Computed values

TASK on r²SCAN geometries run on R3m InGaZnO4 with Sn substituted for 6.25% of the Ga atoms (7.7×10²⁰ cm⁻³), crystalline, separate Ga and Zn layers, periodic dopants (q = 0), undoped r2SCAN cell, w/o SOC (remark: not checked against measurements) finished: number of free electrons per dopant = 1
a collision-limit estimate on ωB97M-V//PBE0-D3(BJ) with Lindemann falloff run on gas-phase reaction Al(CH3CH(CH2)CH3)2(acac) → Al(CH3CH(CH2)CH3)(CH3CHCH2)(acac) + CH3, acac: acetylacetonate (remark: not checked against measurements) finished: log10 of an upper bound on the rate constant in s⁻¹ (300 °C, in 100 Pa of N2) = -11.5
detailed balance with unit sticking on optB88-vdW//rev-vdW-DF2 run on CpH adsorbed on Si-terminated HfSi(210) (axes b < c < a) (remark: the same calculation in rev-vdW-DF2 missed its lab check on binding energies) finished: log10 of the desorption rate constant in s⁻¹ (200 °C) = 6.3, log10 of the desorption rate constant in s⁻¹ (300 °C) = 8.3, log10 of the desorption rate constant in s⁻¹ (400 °C) = 9.7
r²SCAN-D4/SMD//B3LYP-D4 run on the aqueous cleavage of the Si-N bond of Si(OSiH3)2(OH)-NHSiH3 (a cluster model of silicon oxynitride) by HF, 3 further explicit waters, etchant at 1 mol/L, an alternative to the lowest path found, associative path (remark: this method missed its lab check; ωB97M-V's Si-N barriers are far below those from measured etch rates) finished: Gibbs energy barrier at 25 °C (largest rise from the reactants or any minimum reached first) = 52.7 kJ/mol
LAK on r²SCAN geometries run on non-crystalline Ga2O3, O atom (bonded to 3 Ga; 3.12 Å from the defect) at an O vacancy (charge 0; the missing O was bonded to 2 Ga; nearest metals Ga at 1.3 Å, Ga at 1.6 Å, Ga at 3.0 Å, Ga at 3.5 Å and Ga at 3.7 Å) (remark: such values missed their lab check; a learned potential made the glass; includes a lasting rearrangement of the glass) finished: quadrupole coupling C_Q of ¹⁷O = 4.99 MHz
a collision-limit estimate on ωB97M-V//PBE0-D3(BJ) run on gas-phase reaction Ir(acac)(C4H6) → Ir(C4H6) + acac, C4H6: butadiene, acac: acetylacetonato (remark: not checked against measurements) finished: log10 of an upper bound on the high-pressure rate constant in s⁻¹ (200 °C) = -33.8, log10 of an upper bound on the high-pressure rate constant in s⁻¹ (300 °C) = -24.1, log10 of an upper bound on the high-pressure rate constant in s⁻¹ (400 °C) = -17.4
transition-state theory on optB88-vdW//r²SCAN+rVV10 run on a-HfO2 with a surface OH coverage of 6.7 per nm², tetrakis(ethylmethylamido)hafnium adsorbed on a full inhibitor layer of (dimethylamino)trimethylsilane (bound by SiMe3(NMe2) + H* → SiC3H9* + C2H7N; 2.5 per nm²), less one molecule per cell,, 1.19 nm² supercell, gas pressure 10 Pa (remark: not checked against measurements; crowded by its periodic images; one patch of a glass that a learned potential made; with estimated vibrations) finished: log10 of the equilibrium fractional coverage by the intact molecule, ignoring reactions (250 °C) = -2.4
PBEsol on r²SCAN geometries run on borosilicate glass with 4 B per 15 Si and one extra Al atom, electron chemical potential at midgap (remark: not checked against measurements; the glass is a bond-switching model) finished: most stable charge state = 1 e
r²SCAN+rVV10 on rev-vdW-DF2 geometries run on bare Ta(110) surface, ordered monolayer of the carboxylic acid C13H26O2 (R-COOH → RCOO* + ½ H2, R = dodecyl), packing density 3.72 molecules/nm², 2 per supercell (remark: not checked against measurements) finished: work function of the uncoated surface = 5.01 eV
scalar-relativistic PBE0 run on isolated neutral K–In atom pair, lowest-energy state found, with respect to the isolated atoms (remark: not checked against measurements) finished: interaction energy (1.2 Å apart) = 69.33 eV, interaction energy (1.3 Å apart) = 48.23 eV, interaction energy (1.4 Å apart) = 33.69 eV, interaction energy (1.5 Å apart) = 23.66 eV, interaction energy (1.6 Å apart) = 16.73 eV, interaction energy (1.8 Å apart) = 8.547 eV
scalar-relativistic ωB97M-V run on isolated neutral Na–Tl atom pair, lowest-energy state found, with respect to the isolated atoms (remark: not checked against measurements; lacks spin-orbit coupling, which matters here) finished: interaction energy (0.9 Å apart) = 181.7 eV, interaction energy (1 Å apart) = 118.7 eV, interaction energy (1.1 Å apart) = 76.81 eV, interaction energy (1.2 Å apart) = 50.22 eV, interaction energy (1.3 Å apart) = 33.33 eV, interaction energy (1.4 Å apart) = 22.49 eV
r²SCAN ΔSCF on r²SCAN+rVV10 geometries run on bare, unpassivated (0001) surface of the α polymorph of Al2O3, surface Al atom (bonded to 3 O, and to C of the adsorbate; 0.6 Å above the adsorbate-free surface's top heavy atom) beside reacted GaEt3 (split into C4H10Ga (on Al and O) and C2H5 (on Al)), θ = 0.73 nm⁻² (remark: its lab check passed, but had no case like this; other products may be lower) finished: core-level Al 2p3/2 binding-energy shift (relative to the substrate's own line) = -1.06 eV, initial-state part of the Al 2p3/2 shift (relative to the substrate's own line) = -1.25 eV, final-state (screening) part of the Al 2p3/2 shift (relative to the substrate's own line) = 0.19 eV